DFT results

Task: estimate the SevenNet-0 (machine-learned potential) result for orthorhombic KVOS (space group Pmm2, No. 25) (remark: doubtful: it relaxed to a cell whose proportions differ from the given one's by over 8%).
Answer: compression modulus 40 GPa

Task: estimate the SevenNet-l3i5+D3(BJ) (machine-learned potential) result for rhombohedral NaLiTaNbO₆ (space group R3, No. 146).
Answer: compression modulus 108 GPa